Simulation summary

[LDA on r2SCAN geometries] silicon carbide (space group F-43m), slip by 1/2[1-10] on the (111) plane, on the shuffle plane, slip plane compressed equibiaxially by 2% (remark: not checked against measurements): unstable stacking fault energy (also relaxed sideways) = 3330 mJ/m²
[optB88-vdW//rev-vdW-DF2] dissociation of adsorbed AlH2(Me-amd) into adsorbed AlH2 and adsorbed Me-amd on Ni(111), Me-amd: N,N'-dimethylacetamidinate (remark: the same calculation in rev-vdW-DF2 missed its lab check; a reactant or product has no intact minimum; further bonds break past the saddle): activation barrier from the adsorbed reactant = 0.88 eV, energy of the transition state relative to the gas-phase reactant = -1.22 eV